{"formula": "C", "sg": "Fd-3m", "case": "Na migration by the interstitial mechanism, path: the lowest for long-range travel, charge +1", "xc": "r2SCAN meta-GGA", "remark": "this method missed its lab check", "lowest principal component of the activation elastic dipole tensor, transition state minus the orientation average of the ground state (positive if the crystal expands) [eV]": -28.3, "middle principal value of the elastic dipole difference between the transition state and the orientational average of the ground state, positive for expansion [eV]": 18.5, "ΔP_max, largest principal elastic dipole of the transition state after subtracting the orientation-averaged ground-state dipole (positive for dilatation of the crystal) [eV]": 18.5}
{"formula": "hydroxylated (-111) surface of monoclinic ZrO2, with 4.5 bridging OH groups per nm²", "case": "reaction O-H* + Ru(PhEt)(Et-chd) → O-Ru(Et-chd)(PhEt·H)* (Ru(PhEt)(Et-chd) = (1-ethyl-1,4-cyclohexadiene)(ethylbenzene)ruthenium), 10 Pa gas pressure, 1.33 nm² cell", "xc": "transition-state theory on r2SCAN+rVV10", "remark": "this method missed its lab check on sticking probabilities; a higher saddle may lie on the way; a lower path may exist; with estimated vibrations", "log10 of the pre-exponential factor for the reaction from the adsorbed state in s⁻¹ at 250 °C": 12.2, "decadic logarithm of the rate coefficient in s⁻¹ for reaction out of the adsorbed state at 250 °C": -8.6}
{"formula": "bare W(110)", "case": "reaction ethanedithiol → S* + C2H4* + S* + H* + H* (in which further bonds part too; ethanedithiol = 1,2-ethanedithiol), 1.13 nm² cell, gas at 10 Pa", "xc": "transition-state theory on optB88-vdW//r2SCAN+rVV10", "remark": "r2SCAN+rVV10 missed its lab check on sticking probabilities; other bonds change too; the saddle covers only part of the step; the saddle may be that of another motion; with estimated vibrations", "log10 of the site-normalised net rate (s⁻¹) at 150 °C, parallel reactions not considered": 4.4, "log10 of the site-normalised net rate (s⁻¹) at 250 °C, parallel reactions not considered": 4.4, "log10 of the site-normalised net rate (s⁻¹) at 350 °C, parallel reactions not considered": 4.3, "log10 of the site-normalised net rate (s⁻¹) at 450 °C, parallel reactions not considered": 4.3}
{"formula": "the fcc Ir(111) / 6 atomic planes of Ta-terminated anti-CdI2-type Ta2N(0001) / fcc Ir(111) junction", "case": "listed from the bottom up, matched at 9:7:9 surface cells, strained by up to 0.2%, each crystal's close-packed rows turned from the last one's by 19° then 19°, the two leads aligned", "xc": "r2SCAN meta-GGA", "remark": "this method missed its lab check; an idealized interface", "W_ad between the Ta2N and the upper Ir [J/m²]": 5.93}
{"formula": "amorphous Al2O3 with 7.2 OH per 100 Å² of surface", "case": "reaction O-H* + CoCp2 → O-Co(C5H5)* + CpH (CoCp2 = bis(cyclopentadienyl)cobalt), 1.11 nm² surface unit cell", "xc": "r2SCAN+rVV10", "remark": "this method missed its lab check on barriers; a spin crossing wasn't calculated; one patch of a glass that a learned potential made; the slab has a lower form", "activation barrier relative to the adsorbed state [eV]": 1.23, "E_TS relative to the separated reactants [eV]": 0.36}
{"formula": "wurtzite AlN", "sg": "P63mc", "case": "B migration by the interstitial mechanism, path: the lowest for long-range travel within one plane, charge +3", "xc": "r2SCAN meta-GGA", "remark": "not checked against measurements", "lowest principal component of the activation elastic dipole tensor, transition state minus the orientation average of the ground state (positive if the crystal expands) [eV]": -6.5, "middle principal value of the elastic dipole difference between the transition state and the orientational average of the ground state, positive for expansion [eV]": 0.8, "ΔP_max, largest principal elastic dipole of the transition state after subtracting the orientation-averaged ground-state dipole (positive for dilatation of the crystal) [eV]": 12.0}
{"formula": "one Cr atom on free-standing pristine monolayer GaSe", "xc": "r2SCAN+rVV10", "remark": "this method missed its lab check", "binding energy at the most stable site, relative to the free atom (positive = bound) [eV]": 1.25, "energy at the top of the pass-through barrier, relative to the atom far from the sheet [eV]": -0.22, "energy at the most stable site relative to bulk Cr [eV]": 2.49, "transition-state energy for passing through the sheet, relative to bulk Cr [eV]": 3.53}
{"formula": "isolated neutral Ar–Tl atom pair", "case": "lowest electronic state obtained, classical binary collision, repulsive part of the potential only, thallium on argon at rest, incident energy in the lab frame", "xc": "scalar-relativistic r2SCAN", "remark": "not checked against measurements", "elastic stopping cross section at 612 eV [eV Å²]": 798, "elastic stopping cross section at 1835 eV [eV Å²]": 1440, "elastic stopping cross section at 6116 eV [eV Å²]": 2580, "elastic stopping cross section at 18348 eV [eV Å²]": 3980}
{"formula": "C–H bond cleavage in EtCpH* to give (EtCp)* and H* over Ni(111)", "case": "EtCpH: 1-ethylcyclopentadiene", "xc": "optB88-vdW//rev-vdW-DF2", "remark": "the same calculation in rev-vdW-DF2 missed its lab check", "activation barrier relative to the adsorbed reactant [eV]": 0.38, "energy of the activated complex relative to the reactant in the gas phase [eV]": -1.35}
{"formula": "bixbyite In2O3", "case": "H_i–V_O center, total spin moment of 0 μB in the +3 charge state and 1 μB in the +2 charge state", "xc": "HSE06 hybrid DFT", "remark": "one charge is never the lowest (negative U); the pair isn't bound at some charges; such values missed their lab check", "relaxation energy in charge state +3, from the equilibrium geometry of charge state +2 [eV]": 0.51, "Huang–Rhys factor in charge state +3, starting from the geometry of charge state +2": 15, "1D effective phonon energy ħΩ, charge +3, +3/+2 CCD [meV]": 24, "1D effective phonon energy ħΩ, charge +2, +3/+2 CCD [meV]": 15}
{"formula": "H12Si108 model of a-Si:H with 10% H", "case": "reaction Si-Si + H2 → Si-H + H-Si of one molecule with one Si-Si bond, one typical bond, r = 2.44 Å, CN = 4 for the attacked Si and 4 for the leaving Si, all neighbors Si, leaving-atom angles to the bond 99°/107°/132°", "xc": "rev-vdW-DF2 on r2SCAN+rVV10 geometries", "remark": "barely checked against measurements; a learned potential made the glass; other bonds change too; some cells of the glass have a lower form; probably about 0.2 eV too low, to judge by coupled cluster on molecules; the highest of 4 saddles", "ΔE‡ (relative to the separated gas molecule and glass) [eV]": 2.14}
{"formula": "3C-SiC (F-43m) with Ge on 6.25% of the C sites (3.0×10²¹ cm⁻³)", "case": "periodic array of neutral dopants, at the undoped r2SCAN lattice, no spin-orbit coupling", "xc": "HSE06 on r2SCAN geometries", "remark": "not checked against measurements", "ΔE_VBM (doped minus undoped, host cores aligned) [eV]": 0.694, "spectral weight retained by the valence band edge [%]": 55, "VBM weight on Ge [%]": 24}
{"formula": "fcc Ir(111) / Pd3Si-terminated Fe2P-type Pd2Si(0001) junction", "case": "bottom layer named first, 16:3 surface-cell coincidence, residual strain ≤ 1.5%, close-packed rows at 21° to those of the preceding crystal", "xc": "r2SCAN meta-GGA", "remark": "this method missed its lab check; an idealized interface", "W_ad (Pd2Si on Ir) [J/m²]": 3.18}
{"formula": "gaseous CuCl(NMe3)", "case": "name: chloro(trimethylamine)copper", "xc": "binary-encounter-Bethe (BEB) theory on Hartree-Fock orbitals with an ωB97M-V threshold", "remark": "not checked against measurements; its ionization threshold is unsure; Hartree-Fock's electronic state may differ from DFT's", "⟨σ_ion v⟩ for Maxwellian electrons at kT_e = 2 eV [m³/s]": 5.9e-16, "⟨σ_ion v⟩ for Maxwellian electrons at kT_e = 3 eV [m³/s]": 3.8e-15, "⟨σ_ion v⟩ for Maxwellian electrons at kT_e = 5 eV [m³/s]": 2.2e-14, "⟨σ_ion v⟩ for Maxwellian electrons at kT_e = 10 eV [m³/s]": 1.1e-13}
{"formula": "Si(100)-(2×1), with one OH and one H on each dimer, and every OH on the same side of the row", "case": "Mo(CO)6 adsorbed, 1.18 nm² cell", "xc": "transition-state theory on HSE06-D3(BJ)//r2SCAN+rVV10", "remark": "not checked against measurements", "base-10 logarithm of the rate constant for desorption of the intact molecule in s⁻¹ at 150 °C": 11.4, "base-10 logarithm of the rate constant for desorption of the intact molecule in s⁻¹ at 250 °C": 12.5}
{"formula": "Mo(N(CH3)2)2(NH2) adsorbed on Mo/N-terminated β-Mo2N(001)", "xc": "RPBE//rev-vdW-DF2", "remark": "the same calculation in rev-vdW-DF2 missed its lab check", "formation energy relative to Mo(s), CH4(g), NH3(g) and H2(g) [eV]": 4.04}